First-principles data

optB88-vdW//rev-vdW-DF2 gives the reaction Al(CH3)3* → Al(CH3)2* + CH3* on Al-terminated RuAl(100) precovered with 1.9 chd per nm² (1.61 nm² cell, chd: 1,3-cyclohexadiene) (remark: the same calculation in rev-vdW-DF2 missed its lab check on clean surfaces' barriers; the program warned about an electronic state) a reverse activation barrier from the separately adsorbed products of 0.67 eV. rev-vdW-DF2 gives SiH2I2* scission to SiH2I* + I* on Si-terminated NbSi2 (10-12) precovered by 5.2 I nm⁻² (surface cell area 1.53 nm²) (remark: this method missed its lab check on clean surfaces' barriers; the surface itself rearranges; an adsorbed state may be short-lived; a lower path, on which other bonds change too, may exist) a reverse activation barrier from the separately adsorbed products of 1.86 eV. optB88-vdW//rev-vdW-DF2 predicts that the reaction SiH4* → SiH3* + H* on Si-terminated PtSi(011) (axes b < a < c) precovered with 17.7 Pt per nm² (1.58 nm² cell) (remark: the same calculation in rev-vdW-DF2 missed its lab check on clean surfaces' barriers; a bond is so stretched that an adsorbate may be little more than its pieces; the saddle has no imaginary mode on a rigid slab) has a reverse activation barrier from the separately adsorbed products of 1.83 eV. RPBE//rev-vdW-DF2 gives the reaction Co(iPr-dad)2* → Co(iPr-dad)* + iPr-dad* on Co/Si-terminated CoSi(100) precovered with 15.4 Si per nm² (1.56 nm² cell, iPr-dad: 1,4-diisopropyl-1,4-diazabutadiene) (remark: the surface itself rearranges; the layer rearranges into a higher form than its reference, and a lower one may exist; an adsorbed state may be short-lived; the barrier may be far too high, as the path may not begin at the reactant's lowest pose; the layer is metastable; only an estimate, as no saddle converged) a reverse activation barrier from the separately adsorbed products of 3.69 eV. rev-vdW-DF2 gives Si2H6* → SiH3SiH2* + H* on Rh(211) precovered with 5.6 Cl/nm² (surface cell area 1.07 nm²) (remark: this method missed its lab check on clean surfaces' barriers; a bond is so stretched that an adsorbate may be little more than its pieces; an adsorbed state may be short-lived; the saddle has no imaginary mode on a rigid slab; the saddle is mainly another motion than the bond's breaking) a reverse activation barrier from the separately adsorbed products of 2.12 eV. RPBE//rev-vdW-DF2 gives the reaction Si2H6* → 2 SiH3* on Si-terminated tetragonal MoSi2(112) precovered with 1.8 C6H6 per nm² (surface cell area 1.65 nm²) (remark: an adsorbed state may be short-lived) a reverse activation barrier from the separately adsorbed products of 1.98 eV. RPBE//rev-vdW-DF2 predicts that the reaction Si3H8* → SiH3SiH2* + SiH3* on Si-terminated MnP-type RhSi(011) (axes b < a < c) precovered with 4.4 PF3 per nm² (1.58 nm² cell) (remark: an adsorbed state may be short-lived; only an estimate, as no saddle converged) has a reverse activation barrier from the separately adsorbed products of 0.51 eV. r²SCAN+rVV10//rev-vdW-DF2 predicts that the step SiH3Cl* → SiH3* + Cl* on EtCp-precovered NiSi(111) (Ni/Si termination, 1.9 EtCp nm⁻²) (surface cell area 1.54 nm²) (remark: the same calculation in rev-vdW-DF2 missed its lab check on clean surfaces' barriers) has a reverse activation barrier from the separately adsorbed products of 1.49 eV and an E_a,app (from the gas-phase reactant) of -0.48 eV. RPBE//rev-vdW-DF2 gives the reaction SiH2Cl2* → SiHCl2* + H* on Si-terminated tetragonal WSi2(112) precovered with 4.0 N(CH3)2 per nm² (1.24 nm² cell) (remark: the barrier may be too high, as the path starts above the reactants' lowest state) a reverse activation barrier from the separately adsorbed products of 1.55 eV and an E_a,app (from the gas-phase reactant) of 2.13 eV. RPBE//rev-vdW-DF2 gives the elementary step SiH2I2* → SiH2I* + I* on the Si termination of CoSi2(111) at 5.4 nm⁻² Co precoverage (surface cell area 1.12 nm²) (remark: the saddle has no imaginary mode on a rigid slab; the barrier may be too low, as DFT didn't follow the whole path; an earlier saddle may be higher) a reverse activation barrier from the separately adsorbed products of 1.46 eV and an E_a,app (from the gas-phase reactant) of -1.46 eV. optB88-vdW//rev-vdW-DF2 gives CH3CH2I* → CH3CHI* + H* on ethylbenzene-precovered Mo(110) (1.7 molecules/nm²) (1.75 nm² cell, PhEt: ethylbenzene) (remark: the same calculation in rev-vdW-DF2 missed its lab check on clean surfaces' barriers; an adsorbed state may be short-lived; the barrier may be far too high, as the path may not begin at the reactant's lowest pose; the layer rearranges into a higher form than its reference, and a lower one may exist; the search may have missed a lower arrangement of the layer; the path may rise further; only an estimate, as no saddle converged; further bonds break past the saddle; the top lies below the separated reactants or products) a reverse activation barrier from the separately adsorbed products of -1.22 eV. optB88-vdW//rev-vdW-DF2 predicts that the transfer of one hydrogen atom from HCHO* to the surface, leaving HCO*, on Ru(0001) initially covered with 1.9 EtCp groups/nm² (surface cell area 1.59 nm²) (remark: the same calculation in rev-vdW-DF2 missed its lab check on clean surfaces' barriers; an adsorbed state may be short-lived) has a reverse activation barrier from the separately adsorbed products of 0.43 eV.